Calculated properties

When Pb3ZrTi2O9 (P4mm) is calculated with PBEsol, the mean atomic volume is 13.1 Å³/atom.
We ran r2SCAN+rVV10 on a sheet of GaTe (-2% biaxial strain in its plane) and found that its reciprocal of the direction-averaged inverse hole effective mass is 0.194 m0.
When CdScAlTe₄ (I-4, #82) is calculated with PBE, the formation enthalpy is -0.62 eV atom⁻¹.
We ran CHGNet 0.3.0+D3(BJ) (machine-learned potential) on Cd₇HgS₈ (Cm, #8) (biaxial ε∥ = +1%, (010) plane) and found that its mean atomic volume is 25.5 Å³/atom.
We ran PBE on Fe₂CoNiB₄ (Pm, #6) (biaxial ε∥ = +1%, (001) plane) and found that its calculated bandgap is 0.00 eV.
We ran rev-vdW-DF2 on CsTlCl3 (Fm-3m) (-2% biaxial strain in the (001) plane) and found that its calculated Eg (direct) is 1.429 eV.
When KSbS₂ (C2/c, #15) is calculated with SCAN, the electron band mass is 0.48 m0.
We ran PBEsol on GaAl₂BN₄ (Pm, #6) and found that its formation enthalpy is -1.03 eV atom⁻¹.
When Sc₂AlBiO₆ (R3, #146) (ordered R3 structure with 100% unlike-atom pairs) is calculated with PBEsol, the unit-cell edge length a is 5.347 Å, the c lattice constant is 14.35 Å, the D_calc is 5.916 g/cm3 and the average nearest-neighbor distance is 2.005 Å.
We ran LDA on Ge₂Si₄C (Cm, #8) (biaxial ε∥ = -3%, (010) plane) and found that its near-Fermi-level density of states (DOS, window half-width ≈ 0.4 eV) is 0.087 states/eV per atom and its average in-plane stress (σxx + σyy)/2 (tensile > 0) is -7.776 GPa.
We ran SCAN on Ga₃NAs₂ (P3m1, #156) and found that its calculated bandgap is 0.00 eV.
When Co₂ZrSnH₆ (Amm2, #38) (biaxial ε∥ = -0.8%, (001) plane) is calculated with PBEsol, the mean atomic volume is 8.4 Å³/atom.
We ran rev-vdW-DF2 on In₃GaSe₄ (P3m1, #156) (biaxial ε∥ = -0.5%, (0001) plane) and found that its unit-cell edge length a is 3.964 Å, its c lattice constant is 16.79 Å, its D_calc is 5.307 g/cm3, its average nearest-neighbor distance is 2.623 Å, its shortest center-to-vertex distance in the In coordination polyhedron is 2.636 Å and its longest center-to-vertex distance in the In coordination polyhedron is 2.799 Å.
When Mn₂Fe₂N (Pmma, #51) is calculated with PBEsol (remark: doubtful), the longest center-to-vertex distance in the Mn coordination polyhedron is 1.846 Å.
We ran LDA on TiO₂ (P4₂/nmc, #137) (P = 6 GPa) (remark: doubtful: it includes the strain energy of another functional's geometry) and found that its ΔH relative to the CaF₂-type structure is -105.7 meV atom⁻¹.
We ran r2SCAN on anti-CdCl2-type Cs₂O (R-3m, #166) (biaxial ε∥ = +1.2%, (0001) plane) and found that its static dielectric constant is 11.3.
We ran PET-OMat-S (machine-learned potential) on Ti₂NP (R-3m, #166) and found that its formation enthalpy is -1.34 eV atom⁻¹.
We ran PBE+D3(BJ) on W2MoReS8 (P3m1) (at 2 GPa) and found that its near-Fermi-level density of states (DOS, window half-width ≈ 0.4 eV) is 0.243 states/eV per atom.
We ran MACE-MPA-0 (machine-learned potential) on TaSbSe₅ (I4mm, #107) and found that its mean atomic volume is 47.3 Å³/atom.
When HfZr₃O₈ (Amm2, #38) (biaxial ε∥ = -1%, (001) plane) is calculated with r2SCAN, the electron band mass is 0.90 m0.
When PtAu (Pm-3m) is calculated with optB88-vdW, the near-Fermi-level density of states (DOS, window half-width ≈ 0.2 eV) is 0.753 states/eV per atom, the Fermi-surface average of vF is 4.614 10⁵ m/s and the energy relative to the CuPt-type phase is 84.89 meV atom⁻¹.
When In2TeS (Ima2) (-1% uniaxial strain along [100]) is calculated with r2SCAN, the longest center-to-vertex distance in the S coordination polyhedron is 2.493 Å and the avg. transverse strain εT is 0.277 %.
We ran PET-OMat-S (machine-learned potential) on GeSnSTe (P4/mmm, #123) and found that its bulk modulus B is 55 GPa.
We ran r2SCAN on Ta₂S₅ (Cmmm, #65) and found that its mean atomic volume is 24.6 Å³/atom.